Calculations on a surface N atom (bonded to 3 Ga, and to Al of the adsorbate; 0.1 Å above the adsorbate-free surface's top heavy atom) beside reacted AlMe2(OiPr) (split into C4H10AlO (on Ga and N) and CH3 (on Ga)) on bare GaN(10-10) (coverage 1.01 per nm²) with r2SCAN on r2SCAN+rVV10 geometries (remark: other products may be lower) yield a Bader charge of N (ground state) of -1.70 e and a Bader charge of N (with the core hole, counting its charge) of -1.40 e.